Calculated properties

According to DFT-r2SCAN, SrLaAgZn (space group F-43m) has a mean imaginary dielectric constant ε₂ due to interband transitions at wavelengths of 800 to 2500 nm of 25. At the DFT-r2SCAN level, LaCu₂Al₄Si (space group Pmm2) shows a mean imaginary dielectric constant ε₂ due to interband transitions at wavelengths of 800 to 2500 nm of 37. At the DFT-r2SCAN level, Nb3Cu4Si4 (space group Immm) shows a mean imaginary dielectric constant ε₂ due to interband transitions at wavelengths of 800 to 2500 nm of 28. According to r2SCAN+rVV10, Ag₃PdBr₆Cl₂ (space group C2/m) has a mean imaginary dielectric constant ε₂ due to interband transitions at wavelengths of 800 to 2500 nm of 11. According to DFT-r2SCAN, Cu₃AlSe₄ (space group I4̄2m) has a mean imaginary dielectric constant ε₂ due to interband transitions at wavelengths of 800 to 2500 nm of 12. According to DFT-r2SCAN, ZrTaGa₂ (space group Pnma) has a mean imaginary dielectric constant ε₂ due to interband transitions at wavelengths of 800 to 2500 nm of 33. At the DFT-r2SCAN level, Ti₈AgZn₃ (space group P4/mmm) shows a mean imaginary dielectric constant ε₂ due to interband transitions at wavelengths of 800 to 2500 nm of 29. At the DFT-r2SCAN level, Pd₂AgAu (space group Imma) shows a mean imaginary dielectric constant ε₂ due to interband transitions at wavelengths of 800 to 2500 nm of 29. According to DFT-r2SCAN, Ti4VCo5 (space group P4/mmm) has a mean imaginary dielectric constant ε₂ due to interband transitions at wavelengths of 800 to 2500 nm of 20. At the DFT-r2SCAN level, ScNbRh₆ (space group P6̄m2) shows a mean imaginary dielectric constant ε₂ due to interband transitions at wavelengths of 800 to 2500 nm of 45. At the DFT-r2SCAN level, Zr2In (space group C2/m) shows a mean imaginary dielectric constant ε₂ due to interband transitions at wavelengths of 800 to 2500 nm of 35. According to DFT-r2SCAN, LaPdGaGe2 (space group I-4m2) has a mean imaginary dielectric constant ε₂ due to interband transitions at wavelengths of 800 to 2500 nm of 44.